When an ordered monolayer of the carboxylic acid C5H10O2 (R-COOH → RCOO* + ½ H2, R = butyl) on bare Ir(111) (4.49 molecules per nm², 2 per cell) is calculated with rev-vdW-DF2 (remark: this kind of calculation missed its lab check; such changes were mostly too negative), the change in work function on coating is -2.13 eV.
When the etch step *NH2 + *NH → *N + NH3(g) (NH3 forming from NH2 and a neighbouring NH; once the site has reacted with 3 HBr) on bare AlN(10-10) (0.93 nm² cell) is calculated with HSE06-D3(BJ)//r²SCAN+rVV10 (remark: not checked against measurements; the initial surface may have a lower form), the activation barrier is 3.23 eV and the reverse barrier (from the adsorbed products) is 0.37 eV.
When an N atom (bonded to N and O) of intact adsorbed N2O on fluorinated monoclinic HfO2(001), with 7.6 bridging F per nm² (coverage 0.95 per nm²) is calculated with r²SCAN+rVV10 (remark: one of several forms of this termination; the surface is metastable, as it has a lower form), the bond length N-N is 1.12 Å, the bond length N-O is 1.20 Å and the height above the adsorbate-free surface's top heavy atom is 1.7 Å.
We ran HISS on H_i in the interfacial region of GeO2 on Ge(111) (on the a-GeO2 side, 2.2 Å from interface 1, bonds to O: 1 at charge +1, 1 at charge -1) (remark: one site in one model; the H stays a proton, with its electrons on the stack's own atoms; the same calculation in HSE06 missed its lab check) and found that its transition level above valence band of Ge (+1/-1) is 0.93 eV.
When vacancy-mediated migration of antimony in Al3Ni2 [P-3m1] (Al-site substitutional–vacancy pair, vacancy also on the Al site) is calculated with DFT-r2SCAN (remark: this method missed its lab check; an upper bound), the activation energy of diffusion at a fixed vacancy concentration is 0.65 eV.
When an O atom (neighbours Ga at 1.91 Å (which has 5 O), Ga at 2.00 Å (5 O), In at 2.10 Å (5 O)) in In-Ga-O in the amorphous phase (In:Ga at. ratio 1:2) (pristine structure from quench run 3, 1 eV line broadening, absolute energy scale set by the measured peak of ZnO) is calculated with r²SCAN with half a core hole (remark: such values missed their lab check; a learned potential made the glass), the peak energy of the O K-edge absorption (5th of 5 peaks) is 545.2 eV.
We ran RPBE//r²SCAN+rVV10 on the reaction Sn(OCH3)3* + F* → Sn vacancy + SnF(OCH3)3(g) at a top Sn atom (originally bonded to 5 O and 1 F) on rutile SnO2(110) fluorinated to a coverage of 9.3 F atoms/nm² (in-plane supercell area: 1.29 nm2) (remark: not checked against measurements; a state may be metastable; sensitive to the slab's thickness; the last uptake includes an O atom's return to its site) and found that its desorption energy of the etch product is 0.73 eV.
We ran DFT-HSE06 on the (N_O–Va_O) defect complex in c-diindium trioxide (μ_tot(q = +2) = 1 μB, μ_tot(q = +1) = 0 μB, q = +1 in a metastable atomic configuration) (remark: one charge is never the lowest (negative U); such energies were too low in their lab check) and found that its vertical emission energy if radiative (electron capture at charge +2) is 0.36 eV and its vertical photoionization energy (electron release from charge +1) is 2.35 eV.
When HCOO adsorbed on the Ru(0001) surface precovered with 5.9 × 10^14 Cl atoms/cm² (periodic surface cell of 1.02 square nanometres) is calculated with rev-vdW-DF2, the shortest bond from adsorbate O to surface Ru is 2.10 Å, the O-C bond length within the adsorbate is 1.27 Å and the C-H bond length within the adsorbate is 1.10 Å.
When the reaction Si-N + HBr → Si-Br + H-N of one molecule with one Si-N bond in Si40O40N18C10H14 model of amorphous SiOCN with 11 at.% hydrogen (at one Si–N bond (1.69 Å) chosen for its low-lying transition state, where the attacked Si has 2 O and 2 N neighbors and the leaving N has 1 H and 2 Si, at 117° and 135° to the bond) is calculated with PBE0-D3(BJ) on r²SCAN+rVV10 geometries (remark: not checked against measurements; the glass is a bond-switching model), the energy of the molecule beside the bond before it reacts (relative to the free gas and the empty glass) is -0.53 eV.
We ran r²SCAN+rVV10 on the etch step (*O)3Si(NH2) + HF(g) + H2O(g) → (*O)2SiF(NH2) + *OH + H2O(g) (HF breaking the Si-O back bond, with H2O as the proton's relay) on α-cristobalite SiO2(101) with 4.9 × 10¹⁴ NH2 cm⁻² (lateral cell size: 1.63 nm²) (remark: this method missed its lab check on barriers; a lower path may exist; the surface is metastable, as it has a lower form) and found that its activation barrier (from the adsorbed state) is 1.46 eV, its transition-state energy (relative to the separated reactants) is 0.09 eV and its reverse barrier (from the adsorbed products) is 0.36 eV.
When the band of the Si-B stretch of BH2 bonded to Si (one mode per cell) at the reacting site after the step BH3(g) → BH2* + H* (at the two atoms of one dimer (bare Si and bare Si)) on clean Si0.25Ge0.75(001)-2×1 (2.5 nm² cell) is calculated with r²SCAN+rVV10 (remark: the product may have lower forms), the harmonic wavenumber is 696 cm-1 and the harmonic wavenumber with D in place of H is 638 cm-1.
When the reaction Si-H* + SiH3(NMe2) → Si-SiH3* + HNMe2 (ligand exchange on a hydrogen-ended surface) on Si(100)-(2×1), with one H on each dimer atom (1.18 nm² cell) is calculated with transition-state theory on HSE06-D3(BJ)//r²SCAN+rVV10 with a CCSD(T) cluster correction (remark: not checked against measurements), the log10 of the rate of crossing the barrier in s⁻¹ (from the gas at 1 Torr, per free site, 100 °C) is -9.5, the log10 of the rate of crossing the barrier in s⁻¹ (from the gas at 1 Torr, per free site, 200 °C) is -7.3, the log10 of the rate of crossing the barrier in s⁻¹ (from the gas at 1 Torr, per free site, 300 °C) is -6.0, the log10 of the rate of crossing the barrier in s⁻¹ (from the gas at 1 Torr, per free site, 400 °C) is -5.0, the log10 of the rate constant of crossing the barrier in s⁻¹ (from the adsorbed state, 100 °C) is -3.6 and the log10 of the rate constant of crossing the barrier in s⁻¹ (from the adsorbed state, 200 °C) is -0.4.
We ran r²SCAN+rVV10 on the initially bare Cu2O(111) surface at HCl coverage of 9.7 nm⁻² (in-plane supercell area: 1.24 nm2) (remark: a rebuilt layer, which a real surface needn't reach; from a provisional projection) and found that its mean Cl-Cu ICOHP (added Cl bonded to 2 Cu) is -2.17 eV and its mean Cl-Cu bond order ICOBI (added Cl bonded to 2 Cu) is 0.33.
When one impact of a neutral 5 eV H atom on rearranged configuration of F- and NH-bearing amorphous Si3N4 (normal incidence aimed 1.77 Å from H and 1.30 Å from N, the first 0.7 Å above the top and the second at the top, slab at 0 K, at F_max on the projectile) is calculated with r²SCAN+rVV10 on r²SCAN geometries (remark: not checked against measurements; one trajectory, not a mean; a learned potential made the glass), the potential energy (relative to the slab at rest and the projectile far away) is 3.28 eV.
We ran rev-vdW-DF2 on the reaction SiH3CH3* → SiH2CH3* + H* on Si-terminated Mo3Si(110) precovered with 8.9 Si per nm² (1.35 nm² cell) (remark: this method missed its lab check on clean surfaces' barriers; the barrier may be too low, as DFT didn't follow the whole path) and found that its activation barrier from the adsorbed reactant is 0.34 eV, its reverse activation barrier from the separately adsorbed products is 1.22 eV and its energy of the transition state relative to the gas-phase reactant is -0.04 eV.